| crystal | case | theory | remark | electric quadrupole coupling constant C_Q of the O-17 nucleus [MHz] |
|---|---|---|---|---|
| amorphous Ga-Zn oxide (Ga:Zn = 1:2) | O atom (bonded to 2 Ga and 1 Zn; to 2 Ga and 2 Zn without the defect; 2.97 Å from the defect) at interstitial H (charge -1; as a hydroxyl; nearest metals Zn at 2.5 Å, Zn at 2.6 Å, Ga at 2.7 Å, Zn at 2.7 Å and Ga at 2.7 Å) | HSE06 on r²SCAN geometries | such values missed their lab check; a learned potential made the glass; metals trap two of the electrons, and in HSE06 such forms are almost never as stable as charge +1; includes a lasting rearrangement of the glass | 4.22 |